When the etch step (*O)GeF3 + H2O(g) → *OH + GeF3(OH)(g) (H2O breaking the last Ge-O back bond; once the site has reacted with 2 HF; Ge in place of the reacting Si atom; the site also has a dative bond to *OH) on α-cristobalite SiO2(101) with 4.9 single silanols per nm² (1.63 nm² cell) is calculated with r²SCAN+rVV10, the d(O–H) of the new bond in the product is 0.98 Å.